Calculated properties

We ran transition-state theory on optB88-vdW//r2SCAN+rVV10 on (cyclopentadienyl)tris(dimethylamido)zirconium adsorbed on a full inhibitor layer of (dimethylamino)trimethylsilane (bound by SiMe3(NMe2) + H* → SiC3H9* + C2H7N; 2.8 per nm²), less one molecule per cell, on amorphous SiO₂ with 4.1×10¹⁴ OH/cm² (1.45 nm² periodic slab, gas held at 10 Pa) (remark: not checked against measurements; one patch of a glass that a learned potential made; the slab has a lower form; with estimated vibrations) and found that its log10 of the equilibrium fractional coverage of the molecular (non-dissociated) precursor state at 250 °C, ignoring its reactions is -6.0.
We ran r2SCAN+rVV10 on the reaction MoO2Cl2 → MoO2Cl* + Cl* at a full inhibitor layer of (dimethylamino)trimethylsilane (bound by SiMe3(NMe2) → SiC5H14N* + ½ H2; 2.0 per nm²) on Rh(111) (clean surface) (simulation cell cross-section 0.99 nm²) (remark: r2SCAN+rVV10's magnetism here may be an artefact) and found that its reacting Mo–Cl bond distance at the saddle point is 2.35 Å, its reacting Mo–Rh bond distance at the saddle point is 3.38 Å and its reacting Cl–Rh bond distance at the saddle point is 2.54 Å.
We ran r2SCAN+rVV10 on tricarbonyl(2,3-dimethylbutadiene)ruthenium adsorbed on Si-H/NH-terminated β-Si₃N₄(0001) (6.0 and 6.0 nm⁻², respectively) (simulation cell cross-section 1.50 nm²) and found that its adsorption-induced change in cell dipole moment, positive with the positive end outward is 0.10 e Å, its ZPVE contribution to the adsorption energy is 0.02 eV and its entropy of adsorption in the harmonic approximation at 250 °C and 1 bar is -194 J/(mol K).
When the reaction [C6H6N]* + GaCl3 → Cl* + [C6H6N]GaCl2 at a full inhibitor layer of aniline (bound by aniline + OH* → C6H6N* + H2O; 4.2 per nm²), less one molecule per cell, on amorphous HfO₂ with 6.7×10¹⁴ OH/cm² (simulation cell cross-section 1.19 nm²) is calculated with HSE06-D3(BJ)//r2SCAN+rVV10 (remark: not checked against measurements; from a constrained structure, not a true saddle; one patch of a glass that a learned potential made), the energy of the transition state with respect to the separated reactants is -0.58 eV and the barrier height measured from the adsorbed state is 0.64 eV.
We ran transition-state theory on r2SCAN+rVV10 on the reaction Si(OH)(OtBu)3 → Si(OH)(OtBu)2* + OtBu* (Si(OH)(OtBu)3 = tris(tert-butoxy)(hydroxy)silane) at a full inhibitor layer of butanethiol (bound by BuSH → C4H9S* + ½ H2; 6.1 per nm²) on W(110) (clean surface) (1.48 nm² periodic slab, gas held at 10 Pa) (remark: not checked against measurements; a surface atom is drawn up, over an unknown barrier; from a constrained structure, not a true saddle; the final products' energy is unknown; with estimated vibrations) and found that its base-10 logarithm of the per-site net rate in s⁻¹ at 150 °C, assuming no competing reactions is -153.9, its base-10 logarithm of the per-site net rate in s⁻¹ at 250 °C, assuming no competing reactions is -125.3 and its base-10 logarithm of the per-site net rate in s⁻¹ at 350 °C, assuming no competing reactions is -105.8.
We ran r2SCAN+rVV10 on H2 adsorbed on a full inhibitor layer of acetylacetone (enol) (bound by Hacac → C5H7O2* + ½ H2; 2.7 per nm²) on Co(0001) (clean surface) (simulation cell cross-section 1.47 nm²) (remark: this method missed its lab check on layers' densities and losses) and found that its molecular adsorption energy, E(surface + molecule) − E(surface) − E(molecule) is -0.09 eV.
When RuO4 adsorbed on a full inhibitor layer of butyltrihydroxysilane (bound by Si(nBu)(OH)3 → SiC4H11O3* + ½ H2; 5.4 per nm²) on Cu(111) (clean surface) (simulation cell cross-section 1.48 nm²) is calculated with optB88-vdW//r2SCAN+rVV10 (remark: not checked against measurements; the reference layer relaxed to a lower form), the molecular adsorption energy, E(surface + molecule) − E(surface) − E(molecule) is -0.50 eV.
When the reaction Hf(NMe2)4 → C8H23HfN4* + H* (by C-H scission, on the surface's metal atoms; Hf(NMe2)4 = tetrakis(dimethylamido)hafnium) at a full inhibitor layer of bis(dimethylamino)dimethylsilane (bound by SiMe2(NMe2)2 → SiC4H12N* + C2H6N*; 1.3 per nm²), less one molecule per cell, on pristine cubic TaN(100), distorted (simulation cell cross-section 1.54 nm²) is calculated with r2SCAN+rVV10 (remark: not checked against measurements; its electronic state is in doubt; the ideal slab's distortion is peculiar to this cell), the energy of the transition state with respect to the separated reactants is -3.60 eV, the change in transition-state energy due to the inhibitor (inhibited − uninhibited, most favorable site on each) is -0.17 eV and the reaction energy before product desorption, relative to the separated reactants is -4.38 eV.
When the reaction C3H7O* + H2 → iPrOH + H* at a full inhibitor layer of isopropanol (bound by iPrOH → C3H7O* + ½ H2; 3.8 per nm²) on Ru(0001) (clean surface) (1.57 nm² periodic slab, gas held at 10 Pa) is calculated with transition-state theory on rev-vdW-DF2//r2SCAN+rVV10 (remark: r2SCAN+rVV10 missed its lab check on layers' densities and losses; a lower path may exist; the adsorbed molecule has a nearly broken bond; the loss may only thin the layer), the base-10 logarithm of the per-site net rate in s⁻¹ at 150 °C, assuming no competing reactions is -0.7, the base-10 logarithm of the per-site net rate in s⁻¹ at 250 °C, assuming no competing reactions is 0.0, the base-10 logarithm of the per-site net rate in s⁻¹ at 350 °C, assuming no competing reactions is 0.5 and the base-10 logarithm of the per-site net rate in s⁻¹ at 450 °C, assuming no competing reactions is 0.8.
We ran rev-vdW-DF2//r2SCAN+rVV10 on ZrCl4 adsorbed on a full inhibitor layer of aniline (bound by aniline → C6H6N* + ½ H2; 4.5 per nm²), less one molecule per cell, on clean TiN(100) (simulation cell cross-section 1.78 nm²) (remark: not checked against measurements; its electronic state is in doubt) and found that its molecular adsorption energy, E(surface + molecule) − E(surface) − E(molecule) is -1.24 eV.
When the initial uptake of tricarbonyl(2,3-dimethylbutadiene)ruthenium with no inhibitor on bare Ru(0001) versus 4H-SiC(0001), with one OH on each top Si atom (under 10 Pa of precursor) is calculated with transition-state theory on optB88-vdW//r2SCAN+rVV10 (no better than guessing on published processes) (remark: r2SCAN+rVV10 missed its lab check on sticking probabilities; first steps on ideal surfaces, not a film's selectivity; this approach missed its lab check on selectivity; uptake on Ru(0001) may be too high; uptake on hydroxylated SiC is rough), the log10(rate on Ru(0001) / rate on hydroxylated SiC) at 150 °C is 22.5, the log10(rate on Ru(0001) / rate on hydroxylated SiC) at 250 °C is 19.6 and the log10(rate on Ru(0001) / rate on hydroxylated SiC) at 350 °C is 17.5.
We ran rev-vdW-DF2//r2SCAN+rVV10 on the reaction MoO2Cl2 → MoO2Cl* + Cl* at a full inhibitor layer of (dimethylamino)trimethylsilane (bound by SiMe3(NMe2) → SiC5H14N* + ½ H2; 1.9 per nm²), less one molecule per cell, on bare Ir(111) (1.59 nm² cell) (remark: not checked against measurements) and found that its energy of the transition state with respect to the separated reactants is -2.04 eV, its change in transition-state energy due to the inhibitor (inhibited − uninhibited, most favorable site on each) is -0.21 eV and its reaction energy before product desorption, relative to the separated reactants is -2.17 eV.
We ran transition-state theory on r2SCAN+rVV10 on the reaction WF5* + H2 → WHF4* + HF on disordered RuO2 layer on Ru(0001), with 3.8 OH per nm² (a model of ruthenium's native oxide), carrying the product of WF6 → WF5* + F* (with further changes of bonds) (1.57 nm² periodic slab, gas held at 10 Pa) (remark: not checked against measurements; one patch of a glass that a learned potential made; the precursor's own reaction is doubtful) and found that its base-10 logarithm of the product desorption rate constant in s⁻¹ at 250 °C is 12.3 and its log10 of the probability of reaction per gas-surface collision at 250 °C is -17.5.
We ran RPBE//r2SCAN+rVV10 on the reaction Hf(MeCp)2Me(OMe) → Hf(MeCp)2Me* + OMe* (Hf(MeCp)2Me(OMe) = methoxo(methyl)bis(methylcyclopentadienyl)hafnium) on clean NiAl(110) (simulation cell cross-section 0.92 nm²) (remark: not checked against measurements) and found that its ΔE_r for forming the adsorbed products from the non-interacting reactants, with the surface annealed is 1.70 eV.
We ran transition-state theory on HSE06-D3(BJ)//r2SCAN+rVV10 on the reaction Ru(EtCp)2 → C14H17Ru* + H* (by C-H scission, and then H2O leaves to the gas; Ru(EtCp)2 = bis(ethylcyclopentadienyl)ruthenium) at a full inhibitor layer of 3-hexyne (bound by hexyne + H* → C6H11*; 2.8 per nm²), less one molecule per cell, on Cu native-oxide surrogate, Cu₂O(100) with 5.6 bridging OH per square nanometer (1.43 nm² periodic slab, gas held at 10 Pa) (remark: not checked against measurements; with estimated vibrations) and found that its base-10 logarithm of the per-site net rate in s⁻¹ at 150 °C, assuming no competing reactions is -5.1, its base-10 logarithm of the per-site net rate in s⁻¹ at 250 °C, assuming no competing reactions is -4.1 and its base-10 logarithm of the per-site net rate in s⁻¹ at 350 °C, assuming no competing reactions is -3.5.
We ran transition-state theory on rev-vdW-DF2//r2SCAN+rVV10 on the reaction Ru(CO)3(chd·H)* + H2 → RuH(CO)3* + chd·H2 on amorphous TiO2 with 4.1 OH per nm², carrying the product of O-H* + Ru(chd)(CO)3 → O-Ru(CO)3(chd·H)* (1.46 nm² periodic slab, gas held at 10 Pa) (remark: not checked against measurements; one patch of a glass that a learned potential made) and found that its base-10 logarithm of the per-site net rate in s⁻¹ at 150 °C, assuming no competing reactions is -9.8, its base-10 logarithm of the per-site net rate in s⁻¹ at 250 °C, assuming no competing reactions is -7.3, its base-10 logarithm of the per-site net rate in s⁻¹ at 350 °C, assuming no competing reactions is -5.6 and its base-10 logarithm of the per-site net rate in s⁻¹ at 450 °C, assuming no competing reactions is -4.3.